Calculated properties

Formula  Symmetry  Case  Theory  Result
SnGeSi<sub>2</sub>  I-42d, #122  -  DFT-r2SCAN  gap slope with pressure -17.4 meV/GPa; computed gap slope with log volume 1.27 eV; computed least direct gap slope with log volume 1.37 eV; hydrostatic bulk modulus 72.8 GPa
MgCsPS<sub>4</sub>  P2<sub>1</sub>/m, #11  -  r2SCAN+rVV10  quadrupole coupling size (Mg) 5.91 MHz; highest NQR line (Mg) 1.71 MHz; field gradient Vzz (P) -0.65 ×10²¹ V/m²; field gradient's asymmetry (P) 0.00
W<sub>4</sub>NbSi<sub>10</sub>  I4/mmm, #139  -  DFT-r2SCAN  mean Bader charge (Nb) 0.85 e; mean Bader charge (W) 0.12 e; mean Bader charge (Si) -0.13 e
AlIrMnV  F-43m, #216  -  DFT-r2SCAN  nearest neighbours (Mn–Al) 2.55 Å; nearest neighbours (V–Ir) 2.55 Å; nearest neighbours (V–Mn) 2.55 Å
NpSr<sub>2</sub>Cs<sub>3</sub>O<sub>6</sub>  C2/m, #12  -  DFT-r2SCAN  site moments (Np) 1.84 μB
AgGeTeS  Cm, #8  -  r2SCAN+rVV10  states at Fermi level with spin-orbit coupling 0.18 per eV per atom
GaNi<sub>3</sub>Ti<sub>4</sub>  R-3m, #166  -  DFT-r2SCAN  electrons per atom (filled shells, Ga 4p) 2.8; band centre from the Fermi level (filled shells, Ga 4p) -3.11 eV
Ga<sub>2</sub>Pt<sub>8</sub>Fe  C2/m, #12  -  DFT-r2SCAN  electrons per atom (filled shells, Fe 3d) 6.4; band centre from the Fermi level (filled shells, Fe 3d) -3.90 eV; electrons per atom (filled shells, Pt 5d) 9.0; band centre from the Fermi level (filled shells, Pt 5d) -3.46 eV; electrons per atom (filled shells, Ga 4s) 1.1; band centre from the Fermi level (filled shells, Ga 4s) -7.84 eV
Al<sub>3</sub>PdHf<sub>3</sub>Si<sub>2</sub>  P-62m, #189  -  DFT-r2SCAN  states at the Fermi level 0.61 per eV per atom
NbMgGe  P4/nmm, #129  -  DFT-r2SCAN  mean interband ε2 from 800 to 2500 nm 10
Ca3AgIn3Sn2  P-62m  119Sn Mössbauer spectrum  DFT-r2SCAN  isomer shift against CaSnO3 or SnO2 (Sn) 2.00 mm/s; quadrupole splitting (Sn) 1.75 mm/s; field gradient Vzz (Sn) -21.2 ×10²¹ V/m²; field gradient's asymmetry (Sn) 0.00
NbNiSe5  Cmcm  -  r2SCAN+rVV10  wavelength (dip in reflectance) 430 nm; reflectance (dip in reflectance) 36 %